First-principles data

## Cu2HgSiS4 [Pmn21], Si on Cu's site, in the growth that favours it most
r²SCAN with HSE06 band edges results
remark: further charges may be stable
formation energy (charge +3, Fermi level at VBM): 0.73 eV
formation energy (charge +2, Fermi level at VBM): 1.87 eV
formation energy (charge +1, Fermi level at VBM): 1.85 eV

## Ba3Y(BO3)3 [R-3], (31-42) surface, ending in Ba (out of Ba3B3O4) over O, half a plane of O, half a plane of O, Ba2B3O4 (out of Ba3B3O4) and O, from the bulk band edges
DFT-r2SCAN results
E_vac − E_VBM: 4.95 eV

## UTe4Br5 [P-1], (011) surface, ending in Br over U
r²SCAN+rVV10 results
local magnetic moment of the topmost U atoms: 1.94 Bohr magnetons

## cubic BaSnO3 [Pm-3m], Ba interstitial (Ba_i)
DFT-HSE06 results
remark: further charges may be stable
(2+/1+) CTL above the VBM: 2.48 eV
(2+/1+) CTL below the CBM: 0.03 eV
(1+/0) CTL above the VBM: 2.51 eV
(1+/0) CTL below the CBM: 0.00 eV

## monoclinic ZrO2, defect pair of Zr-site Mg and O-site N (Mg_Zr–N_O)
DFT-HSE06 results
association energy for Fermi energy at mid-gap (energy cost of separating the pair): -0.61 eV
association energy for Fermi energy at the conduction band edge (energy cost of separating the pair): -0.61 eV
association energy for neutral defects (energy cost of separating the pair): 2.72 eV

## MnFeSi2O6 [C2/c], (001)-oriented surface, O-terminated, with O and O beneath, from the bulk band edges
r²SCAN+U results
conduction band minimum below the vacuum level: 2.63 eV

## Zn4V2O9 [P21], neutral O vacancy defect (Va_O), site 2a at 0.22 0.54 0.23, O-rich
DFT-r2SCAN results
energy of formation: 3.88 eV

## HfSiO4 [I41/amd], neutral Hf vacancy, Hf-rich
DFT-r2SCAN results
unrelaxed formation energy E_f: 21.25 eV
total magnetic moment change ΔM: 2 Bohr magnetons

## V2Te2O9 [P21/c], Te-on-vanadium antisite defect (Te_V), site 4e at -0.0 0.25 0.04
DFT-HSE06 results
(1+/0) CTL above the VBM: 1.97 eV
(1+/0) CTL below the CBM: 1.27 eV
(0/1-) CTL above the VBM: 3.02 eV
(0/1-) CTL below the CBM: 0.22 eV

## MgV8O20 [Pm], (001)-oriented surface, O-terminated, with O beneath
r²SCAN+rVV10 results
workfunction: 6.92 eV

## Ba2Zn2As2O [P63/mmc], neutral Ba vacancy defect (Vac_Ba), site 2a at 0 0 0, Ba-rich
DFT-r2SCAN results
unrelaxed formation energy E_f: 5.31 eV
total magnetic moment change ΔM: 0.0 Bohr magnetons

## alpha-quartz SiO2, defect pair of O-site C and Si-site Mg (C_O–Mg_Si)
DFT-r2SCAN results
remark: C_O–Mg_Si(+1) may not be converged
(1+/0) CTL above the VBM: 3.40 eV

## wurtzite GaN [P63mc], defect pair of Ga-site Ge and an interstitial H atom (Ge_Ga–H_i)
DFT-HSE06 results
defect magnetic moment μ in the q = +2 state: 0 Bohr magnetons
defect magnetic moment μ in the q = 0 state: 0 Bohr magnetons

## La4SiO8 [Pnma], N on O's site, site 4c at 0.34 0.25 0.76
r²SCAN with HSE06 band edges results
(1+/0) CTL above the VBM: 0.78 eV
(1+/0) CTL below the CBM: 4.92 eV
(0/1-) CTL above the VBM: 1.77 eV
(0/1-) CTL below the CBM: 3.93 eV

## ZrOS [P213], interstitial Zr, in the growth that favours it most
r²SCAN with HSE06 band edges results
formation energy (charge +4, Fermi level at VBM): -1.30 eV
formation energy (charge +3, Fermi level at VBM): -0.44 eV
formation energy (charge +2, Fermi level at VBM): 1.30 eV
formation energy (charge +1, Fermi level at VBM): 3.86 eV
formation energy (charge 0, Fermi level at VBM): 6.75 eV
formation energy (charge -1, Fermi level at VBM): 10.88 eV

## α-quartz GeO2 [P3121], P on Ge's site next to a vacancy of Ge
PBE0 results
remark: P_Ge–v_Ge can rearrange into a lower defect; v_Ge can rearrange into a lower defect
association energy for (P_Ge–Vac_Ge)′ from P_Ge^{•} + Vac_Ge′′ (energy cost of separating the pair): 2.08 eV

## monoclinic HfO2, Mn_i diffusion, q = +3, unpaired electrons: 4
DFT-r2SCAN results
migration energy for two-dimensional diffusion in the (1 0 0) plane: 2.93 eV
Em (3D, upper bound): 3.03 eV

## AsSe2 [C2/m], (110)-oriented surface, As-terminated, with Se beneath, from the bulk band edges
DFT-HSE06 results
E_vac − E_VBM: 5.39 eV

## CsSb(PO4)2 [P-3], (10-10)-oriented surface, terminated by O (out of PO2), with PO (out of PO2) and O beneath
DFT-r2SCAN results
E_surf: 0.59 J m-2

## Cs6GaSb3 [P21/m], (10-1)-oriented surface, Cs-terminated, with Cs and Ga beneath, from the bulk band edges
r²SCAN+rVV10 results
conduction band minimum below the vacuum level: 1.34 eV

## MgHgSn2P4 [I-4], Sn vacancy defect (Vac_Sn), site 2d at 0 0.5 0.75
r²SCAN+rVV10 with HSE06 band edges results
(2+/1+) CTL above the VBM: 0.26 eV
(2+/1+) CTL below the CBM: 1.09 eV
(1+/0) CTL above the VBM: 0.31 eV
(1+/0) CTL below the CBM: 1.04 eV

## MnPO4·H2O [C2/c], (001) surface, ending in half a plane of Mn over O, from the bulk band edges
r²SCAN+U results
conduction band minimum below the vacuum level: 5.31 eV

## SrLu2O4 [Pnma], Sr-site La (La_Sr), in the growth that favours it most
r²SCAN with HSE06 band edges results
remark: further charges may be stable
formation energy (charge +1, Fermi level at VBM): -4.04 eV
formation energy (charge -1, Fermi level at VBM): 6.69 eV

## Al11O15N [P1], O vacancy, site 1a at 0.5 1.0 0.25
DFT-HSE06 results
remark: further charges may be stable
(2+/1+) CTL above the VBM: 2.53 eV
(2+/1+) CTL below the CBM: 3.42 eV
(1+/0) CTL above the VBM: 2.91 eV
(1+/0) CTL below the CBM: 3.04 eV

## α-PbO2-type MgF2, Mg-site Al (Al_Mg), in the growth that favours it most
r²SCAN with HSE06 band edges results
remark: further charges may be stable
formation energy (charge +1, Fermi level at VBM): -6.33 eV
formation energy (charge -1, Fermi level at VBM): 12.53 eV

## CaAsO3 [P-1], (001)-oriented surface, AsO2-terminated, with As beneath, from the bulk band edges
DFT-HSE06 results
conduction band minimum below the vacuum level: 2.22 eV

## brannerite CdV2O6, O vacancy defect (Va_O), site 4i at 0.33 0 0.87, in the growth that favours it most
r²SCAN with HSE06 band edges results
remark: further charges may be stable
formation energy with the Fermi level at midgap: 0.20 eV

## Ni11Ge2Se4 [P4mm]
r²SCAN+rVV10 results
E_exf: 30.9 meV/Å^2
E_exf per atom: 23 meV atom⁻¹
single-layer electronic density of states at the Fermi energy: 0.45 per eV per atom
vacuum potential jump across the isolated layer: 0.11 eV
single-layer total magnetization: 0.12 μB per formula unit

## α-Ga2O3 [R-3c], interstitial Ga, in the growth that favours it most
r²SCAN with HSE06 band edges results
remark: further charges may be stable
formation energy with the Fermi level at midgap: 0.48 eV

## V6Ga2C [I4/mmm]
DFT-r2SCAN results
dNN(V–C): 1.98 Å
dNN(V–Ga): 2.68 Å

## La3TlC [Pm-3m], (100) surface, ending in LaTl over La2C and, on the other side, ending in La2C over LaTl
DFT-r2SCAN results
average surface energy of the two slab faces: 0.74 J m-2
tensile surface stress averaged over both faces and all in-plane directions: 1.2 N/m

## Sb2OSe2 [C2/m]
r²SCAN+rVV10 results
E_exf: 25.1 meV/Å^2
E_exf per atom: 108 meV atom⁻¹
monolayer ionization energy: 5.27 eV